DFT results

Compound & Space group & Case & Method & Wavenumber of the lowest-lying optical phonon at the Brillouin zone centre (negative if imaginary) [cm^-1] \\
\hline
FeSc2Mg & #123 & +1% biaxial strain in the (001) plane & SevenNet-0 (machine-learned potential) & 38.15 \\
C4H3Cl2NS & #14 & at 3 GPa & rVV10 & 26.70 \\